Computed values

Q: What does PBEsol give for Cs2PbCl2At2 [I4/mmm] (+1% uniaxial strain along [110])?
A: The energy relative to the unstrained structure is 0.283 meV per atom and the uniaxial tensile stress (negative in compression) is 0.207 GPa.

Q: What does HSE12 give for Ti<sub>2</sub>Sn [P6<sub>3</sub>/mmc] (+3% biaxial (0001) strain at constant perpendicular cell length)?
A: The energy relative to the unstrained structure is 32.74 meV per atom and the average in-plane normal stress (+ tensile, − compressive) is 9.132 GPa.

Q: What does r2SCAN give for BaS2 [I4/mcm] (+1.5% biaxial strain in the (001) plane, other dimensions held)?
A: The energy relative to the unstrained structure is 3.889 meV per atom and the average in-plane normal stress (+ tensile, − compressive) is 1.587 GPa.

Q: What does optB88-vdW give for RbCdIrBr<sub>4</sub>Cl<sub>2</sub> [C2] (ε<sub>biax</sub> = +1.2% in the (100) plane)?
A: The energy relative to the unstrained structure is 0.557 meV per atom and the average in-plane normal stress (+ tensile, − compressive) is 0.211 GPa.

Task: estimate the BLYP+D3 result for MgO [P42/mnm] (-1.5% uniaxial strain along [110]).
Answer: energy relative to the unstrained structure 1.215 meV per atom and uniaxial tensile stress (negative in compression) -1.967 GPa

Task: estimate the PBEsol result for BaWSe4 [I41/amd] (+1% biaxial strain in the (001) plane).
Answer: energy relative to the unstrained structure 0.903 meV per atom and average in-plane normal stress (+ tensile, − compressive) 0.398 GPa

Task: estimate the r2SCAN result for SrAsH [P21/m] (-1.6% biaxial strain in the (010) plane).
Answer: energy relative to the unstrained structure 2.626 meV per atom and average in-plane normal stress (+ tensile, − compressive) -1.204 GPa

Q: What does PET-OMAD-S+D3(BJ) (machine-learned potential) give for bromellite (BeO) (ε<sub>biax</sub> = -2% in the (10-10) plane)?
A: The energy relative to the unstrained structure is 8.626 meV per atom and the average in-plane normal stress (+ tensile, − compressive) is -10.49 GPa.

Task: estimate the PET-OMAD-S+D3(BJ) (machine-learned potential) result for tetragonal SiS<sub>2</sub> (ε<sub>biax</sub> = -0.8% in the (110) plane).
Answer: energy relative to the unstrained structure 0.550 meV per atom and average in-plane normal stress (+ tensile, − compressive) -0.547 GPa

Q: What does PBEsol give for Sr<sub>2</sub>ZnO<sub>3</sub> [Pnma] (ε<sub>biax</sub> = +2% in the (100) plane)?
A: The energy relative to the unstrained structure is 5.132 meV per atom and the average in-plane normal stress (+ tensile, − compressive) is 2.755 GPa.

Q: What does r2SCAN give for VRhZn [P4/nmm] (-3% biaxial strain in the (001) plane)?
A: The energy relative to the unstrained structure is 20.50 meV per atom and the average in-plane normal stress (+ tensile, − compressive) is -8.143 GPa.

Q: What does r2SCAN give for Ga<sub>3</sub>Al<sub>3</sub>P<sub>2</sub>Sb<sub>4</sub> [P3m1] (-0.75% [11-20] uniaxial strain)?
A: The energy relative to the unstrained structure is 0.326 meV per atom and the uniaxial tensile stress (negative in compression) is -0.641 GPa.

Task: estimate the r2SCAN result for SiO<sub>2</sub> [Ibam] (-2.4% [100] uniaxial strain).
Answer: energy relative to the unstrained structure 1.338 meV per atom and uniaxial tensile stress (negative in compression) -1.469 GPa

Task: estimate the PET-OMat-S (machine-learned potential) result for GaAl<sub>2</sub>B<sub>2</sub>N<sub>5</sub> [R3m] (ε<sub>biax</sub> = -1.5% in the (0001) plane).
Answer: energy relative to the unstrained structure 6.763 meV per atom and average in-plane normal stress (+ tensile, − compressive) -8.119 GPa

Q: What does SOGGA11 give for GaAlBAs<sub>3</sub> [P3m1] (ε<sub>biax</sub> = -3% in the (0001) plane)?
A: The energy relative to the unstrained structure is 19.72 meV per atom and the average in-plane normal stress (+ tensile, − compressive) is -5.244 GPa.

Task: estimate the AM05 result for Zr<sub>3</sub>TiO<sub>8</sub> [P-43m] (ε<sub>biax</sub> = -1.6% in the (001) plane).
Answer: energy relative to the unstrained structure 8.063 meV per atom and average in-plane normal stress (+ tensile, − compressive) -7.303 GPa